Compound	Symmetry	Method	Volume [Å^3/atom]
Sn3Se4S2	P-1, no. 2	PBE+D3(BJ)	24.5